At the DFT-r2SCAN level, hexagonal Sc3Hf3OsSb2 (scandium hafnium osmium antimonide) (P-62m) shows a formation energy of -0.65 eV/atom.

At the DFT-r2SCAN level, trigonal RbNa2Nb3O9 (rubidium sodium niobium oxide) (P3c1) shows a magnetic moment of 0.00 μB/atom.

At the DFT-r2SCAN level, hexagonal Tl3AsO4 (P63) shows a magnetic moment of 0.00 μB/atom.

According to DFT-r2SCAN, Ta2AuBe2 (Immm) has a density of 14.18 g/cm³, an energy above competing phases of 45 meV/atom, a cohesive energy of 5.58 eV/atom and a states at Fermi level of 0.42 per eV per atom.

At the DFT-r2SCAN level, CsHgScI6 (P2/m) shows an electron effective mass of 0.59 m_e.

According to DFT-HSE06, cubic Sr2AuAs (strontium gold arsenide) (Fm-3m) has a formation energy of -1.00 eV/atom.

According to r2SCAN+rVV10, orthorhombic AlSI (Pca21) has a highest vibration at Γ, without the longitudinal shift of 453 cm⁻¹, a strongest Raman line between 120 and 400 cm⁻¹ of 146 cm⁻¹, a scattering efficiency of the strongest Raman line between 120 and 400 cm⁻¹ of 289.0 10⁻⁹ per cm and steradian, a scattering efficiency of all the Raman lines between 120 and 400 cm⁻¹, longitudinal ones aside of 620.3 10⁻⁹ per cm and steradian and a share of the strongest Raman line between 120 and 400 cm⁻¹ in the spectrum's area of 26 %.

According to perturbation theory (r2SCAN), defect chalcopyrite ZnGa2Se4 (I-4) (temperature: 300, bands: hse06, carriers: holes, doping: 19) has an electronic permittivity, as AMSET was given it of 6.8.